Calculated properties

Task: estimate the transition-state theory on optB88-vdW//r²SCAN+rVV10 (no better than guessing on published processes) result for the initial uptake of MoO2Cl2 with no inhibitor on bare NiSi(010), in the setting Pnma, whose b is the shortest axis versus amorphous HfO2 with 6.7 OH per nm² (precursor partial pressure 10 Pa) (remark: r2SCAN+rVV10 missed its lab check on sticking probabilities; first steps on ideal surfaces, not a film's selectivity; one patch of a glass that a learned potential made; the slab has a lower form; this approach missed its lab check on selectivity; uptake on NiSi(010) may be too high).
Answer: log₁₀ of the uptake-rate ratio of NiSi(010) to HfO$_2$ at 250 °C 0.0, log₁₀ of the uptake-rate ratio of NiSi(010) to HfO$_2$ at 400 °C 0.0 and log₁₀ of the uptake-rate ratio of NiSi(010) to HfO$_2$ at 550 °C 0.0